Simulation summary

Compound, Case, Method, Remark, ¹⁷O C_Q [MHz], η (EFG)
amorphous Ga-Zn-O with Ga:Zn = 1:5, "O atom (bonded to 1 Ga and 3 Zn; 3.36 Å from the defect) (the lower in coupling of 2 such) at an O vacancy (charge +2; the missing O was bonded to 2 Ga and 1 Zn; nearest metals Ga at 1.9 Å, Zn at 2.2 Å, Zn at 3.3 Å, Zn at 3.5 Å and Zn at 3.5 Å)", DFT (r2SCAN), such values missed their lab check; a learned potential made the glass; includes a lasting rearrangement of the glass, -3.64, 0.48